Simulation summary

When MnOSe in No. 62 (at 600 K) is calculated with r2SCAN+rVV10, the frequency below which heat is carried in 100 nm grains (50%) is 79 cm-1 and the frequency below which heat is carried in 100 nm grains (90%) is 152 cm-1.

When Zr$_{5}$CSb$_{3}$ in No. 193 is calculated with PBEsol with spin–orbit coupling, the phonon energy below which half of the resistivity at 77 K lies is 14 meV.